ωB97M-V//ωB97X-D3(BJ) run on the gas-phase dissociation TaCl4I⁻ → TaCl4 + I⁻ (remark: not checked against measurements) finished: ΔE_diss(0 K) = 1.92 eV
PBEsol on r2SCAN geometries run on single interstitial Sr atom in a-Al2O3, charge state 0, averaged over the lowest-energy site in each cell (remark: not checked against measurements; a learned potential made the glass; charge or spin leaves the guest in some cells; the glass settled further in some cells; this method may prefer other sites) finished: solution energy referenced to bulk Sr = 0.06 eV, solution energy relative to a free Sr atom = -1.75 eV
r2SCAN+rVV10 run on dimerized Si(100) slab (2×1 reconstruction, one terminal H per dimer atom), band of the symmetric C-H stretch of CH3 bonded to N (4 modes per cell) at the reacting site after the step Si-H* + HfCp(NMe2)3 → Si-Hf(C5H5)(NMe2)2* + HNMe2, 1.2 nm² per periodic cell (remark: the product may have lower forms) finished: mean length of the bonds involved in the stretch = 1.101 angstrom, longitudinal Cartesian force constant between the bonded atoms = 27.5 eV/Å²
r2SCAN run on substitutional F at the O site in low-density amorphous InGaZnO4 (ρ = 4.75 g/cm³), at an O site with original bond lengths of 1.83 and 1.85 Å (Ga–O) and 1.90 Å (Zn–O) (remark: a learned potential made the glass; not checked against measurements; one site in one model) finished: reaction energy for filling the oxygen vacancy with ½F2 (charge state 0 → +1, Fermi level at the CBM, negative if favorable) = -4.66 eV, reaction energy for filling the oxygen vacancy with ½F2 (charge state +2 → +1, Fermi level at the CBM, negative if favorable) = -4.95 eV
rev-vdW-DF2 run on reaction Si2H6* → 2 SiH3* on Ni/Si-terminated NiSi(111) precovered with 2.6 Si per nm², slab cell with a surface area of 1.16 nm² (remark: this method missed its lab check on clean surfaces' barriers) finished: reaction barrier measured from the adsorbed reactant = 0.67 eV, reverse barrier height, Eb,rev, from products at infinite separation on the surface = 1.65 eV, saddle-point energy with respect to the gaseous reactant = 0.28 eV
harmonic transition-state theory on r2SCAN+rVV10//rev-vdW-DF2 run on reaction Ti(CH3CH(CH2)O)(CH3CH(CH3)O)* → Ti(CH3CH(CH3)O)* + CH3CH(CH2)O* on Si/Ti-terminated C54-TiSi2(131) (axes a < b < c) (remark: the same calculation in rev-vdW-DF2 missed its lab check on barriers; the barrier may be too low, as DFT didn't follow the whole path) finished: base-10 logarithm of the forward reaction rate constant in s⁻¹ at 200 °C = -5.8, base-10 logarithm of the forward reaction rate constant in s⁻¹ at 300 °C = -2.5, base-10 logarithm of the forward reaction rate constant in s⁻¹ at 400 °C = -0.2, 300 °C reverse rate constant per site at unit coverages, log10(k/s⁻¹) = 5.6
transition-state theory on optB88-vdW//r2SCAN+rVV10 run on amorphous HfO2 with 6.7 OH/nm², reaction O-H* + Hf(NEtMe)4 → O-Hf(NEtMe)3* + HNEtMe (Hf(NEtMe)4 = tetrakis(ethylmethylamido)hafnium) at a full inhibitor layer of bis(dimethylamino)dimethylsilane (bound by SiMe2(NMe2)2 + H* → SiC4H12N* + C2H7N; 1.7 per nm²), less one molecule per cell,, 1.19 nm² supercell, gas pressure 10 Pa (remark: not checked against measurements; one patch of a glass that a learned potential made; other bonds change too; with estimated vibrations) finished: log10 of the backward rate constant (s⁻¹) at 250 °C = 12.9, base-10 logarithm of the reactive sticking coefficient, 250 °C = 0.0
PBE0-D3(BJ)//ωB97X-D3(BJ) run on gas-phase ion-pair formation e⁻ + SiCl2(NEtMe) → SiCl(NEtMe)⁺ + Cl⁻ + e⁻ (remark: not checked against measurements) finished: minimum energy thermochemically required for the reaction at 0 K = 7.56 eV
HSE06 run on zinc telluride (ZnTe), Al atom occupying a Zn lattice site (Al_Zn), chemical potentials referenced to the elemental phases (remark: not checked against measurements) finished: midgap formation energy = 0.47 eV, favored charge state for the Fermi level at the gap center = 1 e, defect formation energy at the valence band maximum (q = +1) = -0.69 eV, defect formation energy at the valence band maximum (q = -1) = 3.79 eV
B2GP-PLYP-D3(BJ)//ωB97X-D3(BJ) run on the gas-phase dissociative electron attachment e⁻ + SFCl → SCl⁻ + F (remark: not checked against measurements) finished: minimum energy thermochemically required for the reaction at 0 K = 1.00 eV
r2SCAN run on molybdenum (Mo) (Im-3m), Si diffusion via vacancies, occupying the Mo lattice site, associated with a missing Mo atom finished: QB(Si, TS) from Bader charge analysis = -0.58 e, magnetic moment of Si at the transition state = 0.0 Bohr magnetons, relaxation volume ΔV_rel at the transition state = -9.5 Å³, closest Si-Mo contact in the saddle-point configuration = 2.67 angstrom
rev-vdW-DF2 run on reaction Ru(hfac)(CO)2* → Ru(hfac)(CO)* + CO* on Ru(0001), hfac: hexafluoroacetylacetonate (remark: this method missed its lab check) finished: reaction barrier measured from the adsorbed reactant = 0.52 eV
HISS run on near-interfacial V_O defect with one H atom added, a-HfO2 on a-In2O3, 1.3 Å into the a-In2O3 from interface 1 (remark: one site in one model; shallow levels aren't counted; the passivant doesn't stay bonded at the defect; its depth differs with its charge) finished: stable charge state across the a-In2O3 band gap = 3 e
RPBE//rev-vdW-DF2 run on reaction Al(EtCp)I* → AlI* + (EtCp)* on Al/Ni-terminated NiAl(110) finished: reaction barrier measured from the adsorbed reactant = 0.72 eV
rev-vdW-DF2 run on Al(C2H5)3F adsorbed on Al/Ir-terminated IrAl(110) (remark: a bond is so stretched that an adsorbate may be little more than its pieces) finished: shortest Al–Ir bond length between adsorbate and surface = 2.54 angstrom, minimum Al(ads)-Al(surf) bond distance = 2.82 angstrom, shortest C–Ir bond length between adsorbate and surface = 2.27 angstrom, shortest C–Al bond length between adsorbate and surface = 2.54 angstrom, shortest H–Al bond length between adsorbate and surface = 2.03 angstrom, shortest F–Al bond length between adsorbate and surface = 1.90 angstrom
r2SCAN+rVV10 run on a single Ta adatom on graphene finished: nearest-neighbour distance to C at the preferred adsorption site = 2.39 angstrom, height above the topmost atom of the clean surface at the most stable adsorption site = 1.88 angstrom, Bader charge at the preferred adsorption site = 0.78 e, absolute Hirshfeld spin moment of the adatom at its most stable site = 3.18 Bohr magnetons
rev-vdW-DF2 run on one copper atom incorporated on the silicon sublattice in the outermost plane of the silicon-terminated (10-12) face of TaSi2 (remark: metastable, as a structure with a displaced host atom lies lower) finished: perpendicular height of copper measured from the outermost atoms of the clean surface = 0.03 angstrom, displacement Δr of Cu from its nominal lattice site = 0.13 angstrom, closest copper–silicon contact distance = 2.51 angstrom, closest copper–tantalum contact distance = 2.64 angstrom, net charge on copper (Bader partitioning) = -0.32 e, largest shift in a host atom's position = 0.06 angstrom
ωB97X-D3(BJ) run on the transition state of the gas-phase protolysis SiH2Cl2 + N2H4 → SiH2ClNHNH2 + HCl, singlet path finished: interatomic distance R(Si-Cl) of the cleaving bond = 3.13 angstrom, Mayer bond order of the scissile silicon–chlorine bond = 0.17, interatomic distance R(H-N) of the cleaving bond = 1.20 angstrom, Mayer bond order of the scissile hydrogen–nitrogen bond = 0.54, distance between the Si and N atoms of the bond being made = 1.81 angstrom, MBO of the forming Si–N bond = 0.98
r2SCAN+rVV10 run on tetragonal (P42/nmc) HfO2 with Ti on 12.5% of the cation sites, clamped to the polar phase's (111) plane at -2% biaxial strain, in its own lowest orientation, one quasi-random Hf28Ti4O64 cell (remark: the tetragonal cell is distorted, and is tetragonal only on average; the atoms moved further after the cell was relaxed, which leaves some stress) finished: ECN of Ti = 4.8, mean bond length around Ti = 1.913 angstrom, ECN of Hf = 6.5, mean bond length around Hf = 2.119 angstrom, ECN of O = 3.1, mean bond length around O = 2.091 angstrom
PBEsol with a finer k-mesh on r2SCAN+rVV10 geometries run on ferroelectric Pca2_1 Hf0.5Zr0.5O2(001) film sandwiched between Zr(0001) electrodes under short-circuit conditions, abrupt monodomain MFM stack, ordered alloy of 8 cation layers, hcp Zr strained to the ferroelectric's lattice, P with respect to cubic fluorite (remark: the same calculation in r2SCAN+rVV10 missed its lab check; the electrode is strained by up to 6.6%; an electrode reconstructed; includes any change in the interface's bonding) finished: ΔφBn on switching P from pointing toward the electrode to pointing away from it = -0.43 eV
rev-vdW-DF2 run on AbA BcB CbC AcA polytype of 4-layer WS2, bottom-up stacking notation, uppercase anions (remark: not checked against measurements) finished: E_VBM − E_vac (top side) = -5.337 eV, CBM vs. vacuum (top surface) = -4.218 eV
r2SCAN molecular dynamics run on alumina (Al2O3), knocked-on oxygen atom, α-Al2O3 structure type, 4 coordinating Al atoms, supercell of 190 atoms at 0 K, momentum imparted along [1 -0.64 -0.36 -0.5], 54° from the vector to a coordinating atom, O atom 2.6 Å ahead lying 0.7 Å off the recoil line finished: peak kinetic energy of the most energetic secondary recoil for a primary recoil of 11.9 eV = 2.6 eV, peak kinetic energy of the most energetic secondary recoil for a primary recoil of 14.3 eV = 3.4 eV, peak kinetic energy of the most energetic secondary recoil for a primary recoil of 17.2 eV = 4.4 eV, peak kinetic energy of the most energetic secondary recoil for a primary recoil of 20.6 eV = 4.9 eV, peak kinetic energy of the most energetic secondary recoil for a primary recoil of 24.8 eV = 4.2 eV, peak kinetic energy of the most energetic secondary recoil for a primary recoil of 29.7 eV = 5.6 eV
RPBE run on germanium (Ge) (Fd-3m), strained along the (111) plane normal, no lateral cell relaxation finished: true stress at 16.5% tensile strain = 10.7 GPa, true stress at 18% tensile strain = 10.6 GPa, true stress at 18.8% tensile strain = 10.5 GPa, true stress at 19.5% tensile strain = 10.1 GPa, true stress at 21% tensile strain = 9.45 GPa
CCSD(T)//ωB97X-D3(BJ) run on the gas-phase dissociative ionization e⁻ + MoBr(CO)3 → Mo(CO)3⁺ + Br + 2 e⁻ (remark: not checked against measurements) finished: minimum energy thermochemically required for the reaction at 0 K = 11.11 eV